Calculations on a 3-atom Mn cluster on α-cristobalite SiO2(101) with 2.4 OSiMe3 and 2.4 OH per nm² (lowest heaped or upright form) with r2SCAN+rVV10 (remark: may include a change of the surface itself; an atom lies within the surface; its magnetic state differs between methods) yield a minimum Mn-Mn interatomic distance in the cluster of 2.72 angstrom, a closest contact with a surface O atom of 2.22 angstrom, an overall charge state of the cluster from Bader charge analysis of 0.34 e, a ms of the cluster (Hirshfeld, net) of 14.8 μB and an adhesion energy of the cluster to the support, without cluster relaxation energy (positive = attractive) of 0.90 eV.